ordered AlP0.5As0.5 in P3m1, no. 156, (11-20)-oriented surface, 5.9 Å film by PBE+D3 => IP 5.45 eV
Cd3SSe2 in Cm, neutral Cd vacancy (site 4 of 6), 36-atom cell by PBE0 (remark: doubtful) => net μ_spin per cell 2 μ_B
beta-Si3N4, (0001)-oriented surface, 5.8 Å film by DFT-LDA (remark: doubtful: it includes the strain energy of another functional's geometry) => γ_surf 3.11 J m-2; vs observed: Si3N4 (phase not stated): mean surface energy = 1.8 J/m² (clean powder surface)
GeSb2Se2Te2 in R3m, no. 160, freestanding sheet, 1 layer by rev-vdW-DF2 => ΔHf -0.11 eV per atom
W3GeSi5 in C2, no. 5, (001)-oriented surface, 6.6 Å film by GGA-PBE (remark: doubtful: it includes the strain energy of another functional's geometry) => γ_surf 2.03 J m-2
BaCdAlSi2 in P3m1, neutral Si vacancy (next to 1 Al and 3 Cd), 30-atom cell, from the pure elements by AM05 (remark: doubtful: it includes the strain energy of another functional's geometry) => E_form 0.39 eV
tetragonal CrB, (110)-oriented surface, 5.1 Å film by r²SCAN => γ_surf 3.06 J m-2
molybdenite (MoS2) in P63/mmc, no. 194 by HSE => calculated largest eigenvalue gap in the neighborhood of the Fermi level 1.297 eV, calculated gap between the highest occupied and lowest unoccupied levels 1.297 eV
LaCu2 in P6/mmm, no. 191, neutral vacancy on the La sublattice (V_La), 36-atom cell, La-rich by SevenNet-0 (machine-learned potential) => E_form 2.84 eV
ordered Mo0.75W0.25Te2, freestanding sheet by GGA-PBEsol => IP 4.88 eV
ordered Na0.5Li0.5NbO3 in R3, no. 146 by DFT-LDA => unit cell dimension a 5.264 angstrom, c lattice constant 13.68 angstrom, mass per unit volume 4.731 g/cm³, mean nearest-neighbour distance 1.945 angstrom, average distance from Nb to its 6 nearest neighbors 1.982 angstrom
alpha-quartz SiO2 in P3221, (0001) surface, 5.5 Å film by HSE => IP 9.49 eV; vs observed: SiO2 (amorphous): ionisation energy = 9.4 eV
W2MoS3Se3, sheet by HSE (remark: doubtful) => IP 5.73 eV
LiBO2 in P21/c, no. 14, neutral vacancy on the O sublattice (V_O) (4-fold site), 32-atom cell, from the pure elements by GGA-PBEsol => E_form 6.59 eV
LaCu2Si2 in I4/mmm, no. 139, Ge-for-Si substitution (Ge_Si), 1 in 10 by GGA-PBE => substitutional energy 0.07 eV
Ti5Al2C3 MAX phase, Nb-for-Ti substitution (Nb_Ti) (site 1 of 3), 1 in 20 by PET-OMat-S (machine-learned potential) => substitutional energy 0.39 eV